Simulation summary

compound; space group; theory; result
CrB-type calcium monosilicide; -; r2SCAN; "plasma frequency 2.71 eV; root-mean-square Fermi velocity 4.33 ×10⁵ m/s; resistivity–mean free path product (ρλ) 31.0 ×10⁻¹⁶ Ω m²; ħω_p,min 1.93 eV; Drude plasma energy (maximum over directions) 3.32 eV; figure of merit ρλ along the optimal transport axis 22.0 ×10⁻¹⁶ Ω m²"
Rb3Na2CuP2; P63/mmc; r²SCAN+rVV10; "EFG Vzz (Na) 1.80 ×10²¹ V/m²; Na-site field-gradient asymmetry parameter 0.00; Na quadrupolar coupling constant CQ (absolute value) 4.52 MHz; frequency of the uppermost Na NQR line 2.26 MHz; EFG Vzz (Cu) -12.1 ×10²¹ V/m²; Cu-site field-gradient asymmetry parameter 0.00"